Compound  System  Functional  Bader charge of the reacting Co atom at the transition state [e]  Bader charge of the reacting Mo atom at the transition state [e]  Bader charge of the reacting Cl atom at the transition state [e]
clean cobalt (0001) surface  reaction MoCl4* → MoCl3* + Cl* (further dissociation; following MoCl5 → MoCl4* + Cl*; the grafted Mo is bonded to seven Co of the surface), 0.84 nm² slab cell  r²SCAN+rVV10  0.16  1.25  -0.56